Computed values

Compound  Case  Method  Remark  lg θeq for molecular adsorption at 250 °C, with no reactions considered
bare Mo(110)  triethylaluminium adsorbed on a full inhibitor layer of aniline (bound by aniline → C6H6N* + ½ H2; 2.6 per nm²), 1.54 nm² cell, gas at 10 Pa  transition-state theory on rev-vdW-DF2//r2SCAN+rVV10  not checked against measurements; with estimated vibrations  -6.3